O⁻ production by DEA to gas-phase SbOF with SbF as the neutral fragment was studied in B2GP-PLYP-D3(BJ)//ωB97X-D3(BJ) (remark: not checked against measurements), where its thermochemical threshold energy at 0 K equals 3.38 eV.
the gas-phase EI fragmentation pathway MoCl2(NH2) + e⁻ → MoCl(NH2) + Cl⁺ + 2e⁻ was studied in PBE0-D3(BJ)//ωB97X-D3(BJ) (remark: not checked against measurements), where its thermochemical threshold energy at 0 K equals 17.17 eV.
the gas-phase dissociative electron attachment e⁻ + InMe2(hfac) → InMe2 + hfac⁻ (hfac: hexafluoroacetylacetonato) was studied in r²SCAN-D4//ωB97X-D3(BJ) (remark: not checked against measurements), where its thermochemical threshold energy at 0 K equals 0.35 eV.
the gas-phase dissociative ionization e⁻ + CuCp(SMe2) → CuCp + Me2S⁺ + 2 e⁻ was studied in ωB97M-V//ωB97X-D3(BJ) (remark: not checked against measurements), where its thermochemical threshold energy at 0 K equals 10.11 eV.
Within r²SCAN-D4//ωB97X-D3(BJ), the gas-phase dissociative electron attachment e⁻ + W(CO)5(CNMe) → W(CO)4(CNMe)⁻ + CO (CNMe: methyl isocyanide) (remark: not checked against measurements) is found to have a thermochemical threshold energy at 0 K of 0.13 eV.
Within B2GP-PLYP-D3(BJ)//ωB97X-D3(BJ), the gas-phase dissociative ionization e⁻ + InCl2(OSiMe3) → InCl(OSiMe3) + Cl⁺ + 2 e⁻ (remark: not checked against measurements) is found to have a thermochemical threshold energy at 0 K of 16.58 eV.
dissociative ionization of gas-phase CaCl2 by electron impact to give CaCl⁺ + Cl + 2e⁻ was studied in B2GP-PLYP-D3(BJ)//ωB97X-D3(BJ) (remark: not checked against measurements), where its thermochemical threshold energy at 0 K equals 10.85 eV.
the gas-phase dissociative electron attachment e⁻ + RuCp → Ru⁻ + Cp was studied in B2GP-PLYP-D3(BJ)//ωB97X-D3(BJ) (remark: not checked against measurements; an atom's spin-orbit lowering may be too small), where its thermochemical threshold energy at 0 K equals 2.57 eV.
the gas-phase dissociative ionization e⁻ + SnMe2(iPr) → SnMe(iPr)⁺ + CH3 + 2 e⁻ was studied in B2GP-PLYP-D3(BJ)//ωB97X-D3(BJ) (remark: not checked against measurements), where its thermochemical threshold energy at 0 K equals 8.92 eV.
Within PBE0-D3(BJ)//ωB97X-D3(BJ), the gas-phase dissociative ionization e⁻ + Mo(CO)2(NH3) → Mo(CO)2 + NH3⁺ + 2 e⁻ (remark: not checked against measurements; a ground state's spin is unsure) is found to have a thermochemical threshold energy at 0 K of 11.25 eV.
the gas-phase ion-pair formation e⁻ + InMe2(CH2tBu) → InMe2⁻ + CH2tBu⁺ (rearranged) + e⁻ was studied in B2GP-PLYP-D3(BJ)//ωB97X-D3(BJ) (remark: not checked against measurements), where its thermochemical threshold energy at 0 K equals 7.81 eV.
the gas-phase dissociative electron attachment e⁻ + GeF4(NCMe) → GeF4⁻ + MeCN (NCMe: acetonitrile) was studied in r²SCAN-D4//ωB97X-D3(BJ) (remark: not checked against measurements), where its thermochemical threshold energy at 0 K equals -1.21 eV.
Within CCSD(T)//ωB97X-D3(BJ), O⁻ production by DEA to gas-phase ZrOI with ZrI as the neutral fragment (remark: not checked against measurements; some of this molecule's thresholds have a large triples correction; a ground state's spin is unsure) is found to have a thermochemical threshold energy at 0 K of 6.68 eV.
Within r²SCAN-D4//ωB97X-D3(BJ), the dissociative attachment process e + ReOCl3 → Cl + ReOCl2⁻ in the gas phase (remark: not checked against measurements) is found to have a thermochemical threshold energy at 0 K of 1.61 eV.
the gas-phase dissociative electron attachment e⁻ + POI2 → POI⁻ + I was studied in ωB97M-V//ωB97X-D3(BJ) (remark: not checked against measurements), where its thermochemical threshold energy at 0 K equals -1.26 eV.
Within ωB97M-V//ωB97X-D3(BJ), the gas-phase dissociative ionization e⁻ + ZrPhCl3 → ZrCl3⁺ + Ph + 2 e⁻ (remark: not checked against measurements) is found to have a thermochemical threshold energy at 0 K of 11.30 eV.
the ionizing electron–SnH3(SH) collision in the gas phase that yields the SnH3 cation, a neutral SH fragment and 2 free electrons was studied in r²SCAN-D4//ωB97X-D3(BJ) (remark: not checked against measurements), where its thermochemical threshold energy at 0 K equals 10.74 eV.
Within r²SCAN-D4//ωB97X-D3(BJ), the gas-phase dissociative ionization e⁻ + ZnCl(OtBu) → Zn(OtBu)⁺ + Cl + 2 e⁻ (remark: not checked against measurements) is found to have a thermochemical threshold energy at 0 K of 12.48 eV.
Within PBE0-D3(BJ)//ωB97X-D3(BJ), the gas-phase dissociative ionization e⁻ + SiH3Me → SiH2Me⁺ + H + 2 e⁻ (remark: not checked against measurements) is found to have a thermochemical threshold energy at 0 K of 11.16 eV.
Within B2GP-PLYP-D3(BJ)//ωB97X-D3(BJ), gas-phase dissociative attachment (e + Si2H5Cl → SiH3⁻ + SiH2Cl) (parent molecule: chlorodisilane) (remark: not checked against measurements) is found to have a thermochemical threshold energy at 0 K of 1.96 eV.
Within ωB97M-V//ωB97X-D3(BJ), Mo–O bond scission on electron attachment to gas-phase MoO giving Mo⁻ and neutral O (remark: not checked against measurements) is found to have a thermochemical threshold energy at 0 K of 4.55 eV.
the gas-phase ion-pair formation e⁻ + In(O)Me → InO⁻ + CH3⁺ + e⁻ was studied in PBE0-D3(BJ)//ωB97X-D3(BJ) (remark: not checked against measurements), where its thermochemical threshold energy at 0 K equals 10.07 eV.
Within CCSD(T)//ωB97X-D3(BJ), the gas-phase ion-pair formation e⁻ + Sn(OMe)3 → Sn(OMe)2⁻ + OCH3⁺ (rearranged) + e⁻ (remark: not checked against measurements) is found to have a thermochemical threshold energy at 0 K of 7.70 eV.
Within PBE0-D3(BJ)//ωB97X-D3(BJ), dissociative ionization of gas-phase MoOF by electron impact to give MoF⁺ + O + 2e⁻ (remark: not checked against measurements) is found to have a thermochemical threshold energy at 0 K of 14.27 eV.